formula, case, functional, remark, result
a-SiO2 substrate with 4.1 Si-CH3 sites per square nanometre, "reaction Hf(MeCp)2Me(OMe) → Hf(MeCp)2(OMe)* + Me* (opening one of the surface's Si-O bonds; Hf(MeCp)2Me(OMe) = methoxo(methyl)bis(methylcyclopentadienyl)hafnium), 1.45 nm² cell, gas at 10 Pa", transition-state theory on ωB97M-V//r²SCAN+rVV10, r2SCAN+rVV10 missed its lab check on sticking probabilities; a lower path may exist; may include the release of crowding strain; one patch of a glass that a learned potential made; the slab may have a lower form, "log10(r_net / s⁻¹) per site at 150 °C, competing reactions neglected -18.8; log10(r_net / s⁻¹) per site at 250 °C, competing reactions neglected -16.0; log10(r_net / s⁻¹) per site at 350 °C, competing reactions neglected -14.0; log10(r_net / s⁻¹) per site at 450 °C, competing reactions neglected -12.6"
a-Ga-Zn-O (cation ratio Ga:Zn = 5:1), "O atom (bonded to 3 Ga; 2.87 Å from the defect) at an O vacancy (charge 0; the missing O was bonded to 2 Ga and 2 Zn; nearest metals Ga at 1.5 Å, Ga at 1.7 Å, Zn at 2.5 Å, Zn at 2.6 Å and Ga at 3.3 Å)", r2SCAN, such values missed their lab check; a learned potential made the glass, electric quadrupole coupling constant C_Q of the O-17 nucleus 3.94 MHz; EFG asymmetry parameter η 0.57
blue gold (AuIn2), r2SCAN structure, r²SCAN + spin-orbit coupling + Boltzmann transport with a constant relaxation time, the same calculation in r2SCAN missed its lab check on Hall coefficients for a constant mean free path, "ordinary Hall effect (OHE) coefficient at 295 K (weak field, negative for electrons) 1.12 ×10⁻¹⁰ m³/C"
"t-HfO2 (001) slab in vacuum (P42/nmc, 4 cation layers)", "indexed on a 3.6 × 3.6 × 5.2 Å cell, with 2 H2O taken up on each face per 25 Å² cell", HSE06 on r²SCAN+rVV10 geometries, "not checked against measurements; the film left that phase as it relaxed, and what it became depends on the search", "surface excess energy per unit area relative to the parent crystal and gaseous H2O at 0 K, averaged over both sides -0.185 J/m²; formation energy relative to monoclinic P21/c bulk and gas-phase H2O at 0 K 81.5 meV per cation"
a-InGaZnO4 cooled at a rate of 270 × 10¹² K/s, "Zn atom (bonded to 4 O; 3.84 Å from the defect) at an O vacancy (charge 0; the missing O was bonded to 2 In, 1 Ga and 1 Zn; nearest metals Ga at 1.6 Å, In at 1.9 Å, Zn at 2.0 Å, In at 2.3 Å and In at 3.6 Å)", r2SCAN, not checked against measurements; a learned potential made the glass; with the core hole its sign may differ, initial-state contribution to the Zn 1s binding energy shift from the average over Zn atoms in the defect-free film -0.06 eV; initial-state zinc 1s core-electron binding energy minus that of the same atom without the defect 0.17 eV
"hydroxylated (10-10)-oriented wurtzite ZnO surface with 3.0 × 10¹⁴ terminal OH, 3.0 × 10¹⁴ bridging OH and 3.0 × 10¹⁴ H2O per cm²", "band of the Zn-O stretch of OH bonded to Zn (mixed with the torsion of OH bonded to Zn; 4 modes per cell), 1.3 nm² cell", r²SCAN+rVV10, -, average length of the stretching bonds 1.931 Å; bond-parallel Cartesian force constant k∥ between the two bonded atoms 8.4 eV/Å²; weight of the assigned motion in the band 65 %
the intermediate in the aqueous cleavage of the Si-O bond of Si(OH)2F-OSiH3 (a cluster model of SiO2) by acid hydrolysis with H3O⁺, "1 further explicit water, etchant at 1 mol/L, associative path; at this point: adduct", ωB97M-V/SMD//B3LYP-D4, -, WBI of the Si–O bond to the leaving group 0.47; IAO charge on the central Si atom 1.96 e; IAO charge q(O) of the leaving atom -0.85 e
amorphous TiO2 with 4.1 OH/nm², "trichloro(cyclopentadienyl)hafnium adsorbed, 1.46 nm² cell, gas at 10 Pa", transition-state theory on ωB97M-V//r²SCAN+rVV10, not checked against measurements; one patch of a glass that a learned potential made, "log10 θ_mol,eq (fractional, non-reactive) at 250 °C 0.0"
oxygen vacancy near the a-Al2O3/a-InGaZn4O7 interface, "3.0 Å into the amorphous Al2O3 from interface 1, at a site bonded to 3 Al, Fermi level at the VBM of amorphous InGaZn4O7, against O2 molecules", HSE06, one site in one model; not checked against measurements, E_form(q = 0) 6.70 eV
neutral S atom interacting with a neutral Mo atom in vacuum, "lowest electronic state found, the interaction energy over the bare nuclei's repulsion", scalar-relativistic r²SCAN, not checked against measurements, screening function Φ(R = 0.2 Å) 0.249; screening function Φ(R = 0.25 Å) 0.190; screening function Φ(R = 0.3 Å) 0.150; screening function Φ(R = 0.35 Å) 0.122; screening function Φ(R = 0.4 Å) 0.0991; screening function Φ(R = 0.45 Å) 0.0794
"thermal ALD of Co on Co(0001) from Co(CO)3(NO), then NH3", "doses: 10 Pa for 2 s then 100 Pa for 10 s, with 5 s purges", a mean-field microkinetic model on rev-vdW-DF2 (worse than guessing on published processes), "this model missed its lab check; may miss an oxide, with no Hubbard U; the model has no sink for the precursor's carbon, so any that stays limits growth; unlimited, CVD-like growth from an endless supply of gas, with solid CoN (which is unstable to its elements at 300 °C, and so stands for an impure film) favoured", net Co GPC at 300 °C 43 atoms/nm²; net Co GPC at 400 °C 2100 atoms/nm²
the gas-phase silylation ScCl3 + SiHCl3 → Sc(SiCl3)Cl2 + HCl, -, collision-limit rate theory on PBE0-D3(BJ)//ωB97X-D3(BJ), "not checked against measurements; no saddle was found, and the real rate may be far lower; a second search found a slower path, over a saddle", common logarithm of an upper bound on the second-order rate coefficient in cm³ molecule⁻¹ s⁻¹ at 100 °C in the infinite-pressure limit -29.4; common logarithm of an upper bound on the second-order rate coefficient in cm³ molecule⁻¹ s⁻¹ at 200 °C in the infinite-pressure limit -25.3; common logarithm of an upper bound on the second-order rate coefficient in cm³ molecule⁻¹ s⁻¹ at 300 °C in the infinite-pressure limit -22.6; common logarithm of an upper bound on the second-order rate coefficient in cm³ molecule⁻¹ s⁻¹ at 400 °C in the infinite-pressure limit -20.7
gas-phase ion-pair dissociation e⁻ + GeF4(NH3) → GeF3(NH3)⁺ + F⁻ + e⁻, -, ωB97M-V//ωB97X-D3(BJ), not checked against measurements, thermochemical onset at 0 K 8.95 eV
"Si(111), with one H on each top Si atom", "etch step H2O2(g) → H2O (near the surface, with no covalent bond to it) + O (on its neighbour Si and the site's own Si), with the surface's Si-Si (the named bond) parted (the first reaction of H2O2 near the Si-Si back bond of (*Si)2Si(OH)2; once the site has reacted with 1 H2O), 1.15 nm² cell", transition-state theory on r²SCAN+rVV10, this method missed its lab check on barriers; another bond may react more easily, "log10 of the rate of passing over the activation barrier in s⁻¹ per available site, gas reactant at 1 Torr, 25 °C -1.4; log10 of the rate of passing over the activation barrier in s⁻¹ per available site, gas reactant at 1 Torr, 250 °C -0.4; log10 of the rate of passing over the activation barrier in s⁻¹ per available site, gas reactant at 1 Torr, 600 °C 0.3; log10 of the rate constant (s⁻¹) from the adsorbed state at 25 °C 1.6; log10 of the rate constant (s⁻¹) from the adsorbed state at 250 °C 5.9; log10 of the rate constant (s⁻¹) from the adsorbed state at 600 °C 8.2"
"In,Nb-codoped polar orthorhombic Hf0.5Zr0.5O2 (Pca2₁) with 12.5% In and 12.5% Nb on the cation sites", "stress-free, one quasi-random Hf12Zr12In4Nb4O64 cell, lowest unconstrained path found for polarization reversal in 32 formula units", HSE06 on r²SCAN+rVV10 geometries, -, calculated electronic band gap (at the transition state) 4.75 eV
aqueous cleavage of the Ge-Ge bond of GeH3-GeH3 (a cluster model of germanium) by F⁻, "3 further explicit waters, etchant at 1 mol/L, direct path with no adduct", ωB97M-V/SMD//B3LYP-D4, this method missed its lab check; ωB97M-V's barriers for Ge and SiGe are far above those from measured etch rates, "gas-phase ΔEel part of the activation Gibbs energy at 25 °C 39.2 kJ/mol; implicit solvation term in ΔG‡ (25 °C) 66.5 kJ/mol; ZPE part of the Gibbs barrier (25 °C) -5.6 kJ/mol; thermal enthalpy contribution to the Gibbs free energy of activation at 25 °C -1.1 kJ/mol; entropic component of the activation free energy (−TΔS, 25 °C) 52.7 kJ/mol"
gas-phase dissociative ionization e⁻ + SnEt3 → SnEt2 + C2H5⁺ + 2 e⁻, -, PBE0-D3(BJ)//ωB97X-D3(BJ), not checked against measurements, thermochemical onset at 0 K 9.69 eV
"first TS of the aqueous WO2(OH)-OWO2OH + HCl reaction (W-O bond breaking, cluster model of WO3)", "3 further explicit waters, etchant at 1 mol/L, its parts already together, a path on which the metal first binds the new group; at this point: W-Cl forms", ωB97M-V/SMD//B3LYP-D4, -, "WBI of the W–O bond to the leaving group 0.87; IAO charge on the central W atom 2.10 e; IAO charge q(O) of the leaving atom -0.80 e; WBI(W–Cl, forming) 0.09"
gaseous RhCp(chd), "name: (1,3-cyclohexadiene)(cyclopentadienyl)rhodium", ωB97M-V//ωB97X-D3(BJ), not checked against measurements; the ion is at best metastable, "EA (adiabatic, to the rearranged anion) -0.24 eV; vertical detachment energy of the rearranged anion 1.51 eV"
diamond-cubic germanium, "gold substitutional, net spin 0 μB at charge -1 and 1 μB at charge -2", HSE06, the spin is unsure; such values missed their lab check, full width at half maximum of the emission band at 0 K for hole capture at charge -2 0.07 eV
SiH3 adsorbed on Br-precovered Mo(110) with 3.6 Br atoms per nm², 1.12 nm² cell, r²SCAN+rVV10//rev-vdW-DF2, the same calculation in rev-vdW-DF2 missed its lab check on clean surfaces; an adsorbed state may be short-lived, "formation energy relative to SiH4(g) and H2(g) -2.30 eV; change in adsorbate binding energy from the clean surface (positive = weakened, negative = strengthened) 0.06 eV"
3R-moly disulfide, "interstitial copper, in the growth that favours it most, with chemical potentials relative to the elements of 0 eV for Cu", r²SCAN+rVV10 with HSE06 band edges + a hydrogenic model with r²SCAN's band mass, a lower state may be missing; not checked against measurements, "defect formation energy ΔHD,q (q = 0, EF = EV) 1.55 eV"
aqueous [SiO(C2H5O2)(OH)2]⁻ ion, "tetrahedral, singlet, ligand bound by 1 alcohol O, protonated at alcohol O; ligand, in any protonation state: ethylene glycol", ωB97M-V/SMD//B3LYP-D4 with no outer waters, -, intrinsic atomic orbital partial charge on silicon 1.86 e; intrinsic atomic orbital charge on the ethylene glycol ligand -0.65 e; oxo ligand charge (IAO) -1.17 e; average IAO charge per hydroxide ligand -0.53 e; most positive H atomic charge (IAO) 0.412 e
gas-phase reaction PMe2(NH2) → PMe2 + NH2, -, ωB97M-V//PBE0-D3(BJ), not checked against measurements, bond dissociation enthalpy at 298 K 345.7 kJ/mol; reaction Gibbs free energy at 298 K and 1 bar 298 kJ/mol; reaction Gibbs free energy at 500 K and 1 bar 266 kJ/mol; reaction Gibbs free energy at 700 K and 1 bar 234 kJ/mol